Formula; Space group; Method; Remark; Result; experimental value
rhombohedral SrAuAg2; R3m; PET-OMat-S (machine-learned potential); -; "C44 15.10 GPa; Poisson's ratio (Voigt–Reuss–Hill average) 0.318; polycrystalline P-wave velocity 2.830 km s⁻¹; isotropic aggregate VS 1.463 km s⁻¹; elastic Debye temperature θD 166.4 K"; -
KMnCl3; I4/mcm; r2SCAN+rVV10; -; maximum spin magnetic moment on a single atom 4.487 μB; KMnCl3 (orthorhombic, Pnma): ordered moment 3.78 μB (for Mn, 1.4 K)
hexagonal Sc2SbSe; P-6m2; mBEEF; doubtful: it includes the strain energy of another functional's geometry; E_form -1.34 eV per atom; -
GaAlCl4; P21/c; SevenNet-0 (machine-learned potential); doubtful: it includes the strain energy of another functional's geometry; E_form -1.37 eV per atom; -